Simulation summary

Within PET-OMat-S (machine-learned potential), NiCu2Al3 (P4/mmm, #123) is found to have a lowest q = 0 optical phonon frequency ν_opt (minus sign if imaginary) of 117.8 1/cm. TaNiAl2 (I-4m2, #119) (+2% uniaxial strain along [110]) was studied in DFT-LDA, where its lattice parameter a equals 3.783 Å, its unit-cell edge length c equals 7.885 Å, its density equals 8.644 g/cm3, its ⟨dNN⟩ equals 2.650 Å, its d_min(Ni–first shell) equals 2.650 Å and its d_max from Ni to its first coordination shell equals 2.732 Å.